## V₂Se₃, neutral Se monovacancy (site 1 of 3) in a sheet, in the vanadium-rich limit, using a cell of 30 atoms
PBEsol results
formation energy: 1.97 eV

## monoclinic RbGeF₂Cl(010) surface [P2₁/m], film thickness 15.0 Å
optB88-vdW results
remark: doubtful: it includes the strain energy of another functional's geometry
surface energy: 0.27 J/m²

## tetragonal ZrTaIr₂(110) surface [P4/mmm], film thickness 10.5 Å
optB88-vdW results
remark: doubtful: it includes the strain energy of another functional's geometry
surface energy: 2.57 J/m²

## orthorhombic In₃Ga₃As₂Sb₄ [Pmm2], substitutional Ge on the Ga site (site 1 of 3), 1-in-6 replacement
PBEsol results
theoretical gap between filled and empty levels: 0.000 eV

## tetragonal Ca₂Ir₃ZnGa₄ [P-4m2], neutral C interstitial, relative to the pure elements, supercell of 30 atoms
LDA results
remark: doubtful: it includes the strain energy of another functional's geometry
formation energy: 1.46 eV

## tetragonal LaOsGe₃ [I4mm], substitutional Sn on the Ge site (6-fold site), 16.7% Sn doping
r2SCAN results
lattice constant c: 10.38 Å
mean distance from the doped site to its 2 nearest neighbours: 2.617 Å
change in volume per atom: 4.481 %

## rhombohedral ordered Mg₀.₂₅Cd₀.₇₅Te₀.₇₅Se₀.₂₅ [R3m]
MACE-MPA-0+D3(BJ) (machine-learned potential) results
shear modulus (Hill average): 11.17 GPa
Young's modulus (Hill average): 30.65 GPa
highest zone-centre vibration of the computed cell: 267.7 cm⁻¹
energy of mixing from MgCd3Te4 and MgCd3Se4 in the P-43m structure: 8.024 meV/atom
Poisson's ratio (Hill average): 0.372
longitudinal speed of sound in a polycrystal: 3.250 km/s

## monoclinic BaSiSe₃(001) surface [C2/m], film thickness 21.3 Å
PBEsol results
ionization potential: 4.85 eV

## Ti2PtAl3 [Cmmm]
r2SCAN results
formation energy: -0.72 eV per atom

## tetragonal Ba₂SrGaO [P4/mmm]
vdW-DF3-opt1 results
density of states within about 0.4 eV of the Fermi level: 0.661 states/eV per atom

## orthorhombic La₂IrRh₃Ga₄ [C222], substitutional Sr on the La site, 1-in-6 replacement
r2SCAN results
density of states within about 0.4 eV of the Fermi level: 0.460 states/eV per atom

## tetragonal Sr₂Pt₃GaSi₄ [P-4m2], neutral Si monovacancy (site 3 of 3), relative to the pure elements, supercell of 30 atoms
TM results
remark: doubtful: it includes the strain energy of another functional's geometry
formation energy: 1.85 eV

## rhombohedral NiB₂SiO₆ [R-3], substitutional Fe on the Ni site, 1-in-7 replacement
r2SCAN+rVV10 results
net spin moment of the cell: 16 μB
largest spin moment on one atom: 3.594 μB

## orthorhombic ordered Hg₀.₅Zn₀.₅Te(100) surface [Pmn2₁], film thickness 8.9 Å
r2SCAN+rVV10 results
electron affinity: 3.85 eV

## tetragonal YScCu₂ [P4/mmm]
PBEsol results
density of states within about 0.2 eV of the Fermi level: 0.637 states/eV per atom
mean Fermi velocity: 4.449 10⁵ m/s

## orthorhombic Mn₂FeCo [Pmm2]
HSE06 results
density of states within about 0.4 eV of the Fermi level: 0.712 states/eV per atom

## 6R-TaSe₂ [R3m], substitutional Sn on the Ta site (site 2 of 2), 1-in-8 replacement
r2SCAN+rVV10 results
density of states within about 0.4 eV of the Fermi level: 0.437 states/eV per atom

## orthorhombic Mn₅Co [Cmmm]
LDA results
net magnetic moment: 0.09 μB per atom

## Ti3Cu4Al [Pmm2], Fe substituting for Cu (site 3 of 3), 1 in 16
PBEsol results
substitution energy: 0.27 eV

## orthorhombic WMo₂Ge₆(100) surface [Fmmm], film thickness 4.7 Å
PBEsol results
density of states within about 0.2 eV of the Fermi level: 0.762 states/eV per atom

## Ta4Mn5NbNi2 [C2/m]
r2SCAN results
volume: 13.5 Å³ per atom

## orthorhombic TiW₅PtAl [Pmm2]
MACE-MPA-0 (machine-learned potential) results
volume: 15.7 Å³ per atom

## LaScRhSi2 [I-4m2], (100) surface, 4.2 Å film
PBEsol results
remark: doubtful
density of states within about 0.2 eV of the Fermi level: 0.771 states/eV per atom

## ScNiAlN [P4/nmm], (100) surface, 9.9 Å film
SevenNet-0 (machine-learned potential) results
surface energy: 1.40 J/m²

## monoclinic YTa₃N₆ [P2₁/m]
DD-r2SCANH results
theoretical widest gap near the Fermi level: 1.313 eV
theoretical gap between filled and empty levels: 1.313 eV

## half-Heusler ErNiSb [F-43m]
PBEsol+SOC results
density of states within about 0.2 eV of the Fermi level: 2.429 states/eV per atom
largest spin moment on one atom: 2.493 μB
largest orbital moment on one atom, in size: 3.241 μB

## MgLaYAg [P4mm], Zn substituting for Mg, 1 in 8
BEEF-vdW results
density of states within about 0.4 eV of the Fermi level: 1.036 states/eV per atom

## orthorhombic CrAs₂(110) surface [Cmc2₁], film thickness 8.8 Å
HSE06 results
work function: 4.18 eV

## tetragonal Sc₆ZnSnN₈ [P-42m]
DD-PBE0 results
theoretical widest gap near the Fermi level: 2.647 eV
theoretical gap between filled and empty levels: 2.647 eV

## trigonal Ca₂IrZn₆ [P-3m1]
PET-OMat-S (machine-learned potential) results
elastic constant C44: 31.27 GPa
Poisson's ratio (Hill average): 0.341
longitudinal speed of sound in a polycrystal: 3.778 km/s
transverse speed of sound in a polycrystal: 1.857 km/s
elastic Debye temperature: 234.8 K

## orthorhombic TiMo₆(100) surface [Fmmm], film thickness 4.7 Å
r2SCAN+SOC results
work function: 3.84 eV

## tetragonal Al₂TeSe₄ [I4/m], substitutional P on the Se site, 1-in-16 replacement
PBEsol results
remark: doubtful
net spin moment of the cell: 0.117 μB
largest spin moment on one atom: 0.040 μB